HgTa₂O₆ [P4₂/mnm] by HSE06 -> CBM effective mass 0.98 m₀
Mo₂ReS₄Se₂ [Cm], biaxially strained by +1.5% in the (001) plane by r²SCAN+D3(BJ) -> a 12.78 Å, lattice parameter b 3.287 Å, lattice constant c 9.677 Å, theoretical density 6.370 g/cm3, avg. NN distance r_NN 2.413 Å, minimum first-shell distance around Se 2.520 Å